DFT results

With DFT (PBE), we obtain for Al<sub>5</sub>Nb [P6<sub>3</sub>22] (uniaxially strained by -1.6% along [0001]) a lowest optical phonon at the zone centre (negative if imaginary) of 129.8 cm⁻¹. Calculations on SnMg<sub>3</sub>O<sub>4</sub> [Pm-3m] with SevenNet-0 (machine-learned potential) yield a lowest optical phonon at the zone centre (negative if imaginary) of -83.10 cm⁻¹. Calculations on Zr<sub>4</sub>CAs<sub>4</sub> [I4/mmm] (biaxially strained by -1.2% in the (001) plane) with PET-OMat-S (machine-learned potential) yield a lowest optical phonon at the zone centre (negative if imaginary) of 23.63 cm⁻¹. With SevenNet-0 (machine-learned potential), we obtain for LuAlMgO<sub>4</sub> [I4mm] a lowest optical phonon at the zone centre (negative if imaginary) of -332.5 cm⁻¹. Calculations on P-AuBr with PBE+D3(BJ) yield a lowest optical phonon at the zone centre (negative if imaginary) of 21.28 cm⁻¹, a mean electronic relative permittivity of 6.323 and a long-wavelength refractive index (mean over directions) of 2.514. With PET-MAD-S 1.6 (machine-learned potential), we obtain for Cd<sub>2</sub>SeTe [P3m1] a lowest optical phonon at the zone centre (negative if imaginary) of 31.24 cm⁻¹. With PET-OMat-S (machine-learned potential), we obtain for Mg3Sb2 [P-3m1] (-1% biaxial strain in the (11-20) plane) a lowest optical phonon at the zone centre (negative if imaginary) of 72.90 cm⁻¹. Calculations on CaSrAsCl [Pmmm] with rev-vdW-DF2 yield a lowest optical phonon at the zone centre (negative if imaginary) of 50.79 cm⁻¹. With DFT-LDA, we obtain for Fe<sub>3</sub>Ge [Pm-3m] a lowest optical phonon at the zone centre (negative if imaginary) of 177.4 cm⁻¹. With DFT (PBEsol), we obtain for SnGeS<sub>2</sub> [P4/mmm] a lowest optical phonon at the zone centre (negative if imaginary) of -151.4 cm⁻¹. With r2SCAN meta-GGA, we obtain for hcp Ag [P63/mmc] (-2.4% biaxial strain in the (0001) plane) a lowest optical phonon at the zone centre (negative if imaginary) of 61.34 cm⁻¹. With MACE-MPA-0 (machine-learned potential), we obtain for SnZrSr<sub>2</sub>O<sub>6</sub> [Fm-3m] (in the Ba<sub>2</sub>ZrSnO<sub>6</sub> lattice) a lowest optical phonon at the zone centre (negative if imaginary) of -146.4 cm⁻¹.